Simulation summary

α-cristobalite SiO2(101) with 4.9 single silanols per nm², reaction O-Sn(NMe2)3* → O-SnH(NMe2)2* + MeN=CH2 (β-hydride elimination; following O-H* + Sn(NMe2)4 → O-Sn(NMe2)3* + HNMe2; the grafted Sn is bonded to one O of the surface), 1.63 nm² cell; ωB97M-V//r²SCAN+rVV10 with a CCSD(T) cluster correction (remark: not checked against measurements; other bonds change too); ΔE to the non-interacting products (reaction energy): 1.39 eV; reaction energy ΔE before by-product desorption, products adsorbed: 0.46 eV; desorption energy of the gaseous product: 0.94 eV
InGaZnO4 (amorphous, low density, 5.53 g/cm³), Ga atom (bonded to 4 O; 3.47 Å from the defect) at an O vacancy (charge 0; the missing O was bonded to 4 In; nearest metals In at 2.0 Å, In at 2.1 Å, In at 2.5 Å, In at 2.5 Å and Ga at 3.5 Å); DFT (r2SCAN) (remark: not checked against measurements; a learned potential made the glass; with the core hole its sign may differ); Ga 1s binding energy shift without final-state effects, relative to the Ga average in the defect-free film: 0.19 eV; initial-state Ga 1s core-level binding energy shift relative to the same atom in the defect-free structure: 0.07 eV